Pt in place of one Si atom 2.7 Å below the Si-terminated hexagonal MoSi2(10-11) surface by rev-vdW-DF2 (remark: this method missed its lab check on pure metals) -> substitution energy (Pt taken from solid Pt, Si returned to solid Si) 0.87 eV, segregation energy (from the like site 4.5 Å deep, negative if this site is favored) -0.38 eV
hydroxylated α-cristobalite SiO₂(101) (single silanols, 4.9 OH/nm²), C atom (in C8H26N4Zr; bonded to 3 H and N; one of 8 alike) of reacted Zr(NMe2)4 (turned into C8H26N4Zr (with H2 from the slab, on O)), coverage 0.61 per nm² by PBEsol ΔSCF on r²SCAN+rVV10 geometries (remark: not checked against measurements; other products may be lower) -> core-level C 1s binding-energy shift (relative to C bonded to 3 H and N in gaseous Zr(NMe2)4) 0.37 eV
periclase (MgO), magnesium-site rhodium (Rh(Mg)), charge +1 by HSE06 -> distance from Rh to O (the 6 nearest O) 2.07 Å, stretching force constant between Rh and O (the 6 nearest O) 8.4 eV/Å²
OH-terminated m-HfO₂(001) (7.6 bridging OH nm⁻²), N atom (in C8H25HfN4; bonded to H, 2 C and Hf; donating an H bond to O) of reacted Hf(NMe2)4 (turned into C8H25HfN4 (with H from the slab, on Hf and O)), coverage 0.95 per nm² by PBEsol ΔSCF on r²SCAN+rVV10 geometries (remark: its lab check passed, but had no case like this; other products may be lower) -> core-level N 1s binding energy (from the vacuum level of the adsorbate-free surface, calibrated to one measured line) 404.71 eV